DFT results

Ti2VO4 (Fdd2), temperature: 900, grain: 50 / Boltzmann equation in r2SCAN+U (remark: without scattering by spins) / mean lattice thermal conductivity at 900 K by the Boltzmann equation in r2SCAN+U 3.53 W/(m K) / lattice thermal conductivity in its worst direction at 900 K by the Boltzmann equation in r2SCAN+U 2.87 W/(m K) / ratio of the best direction's lattice thermal conductivity to the worst's at 900 K by the Boltzmann equation in r2SCAN+U 1.51 / mean lattice thermal conductivity in grains of 50 nm at 900 K by the Boltzmann equation in r2SCAN+U 2.80 W/(m K)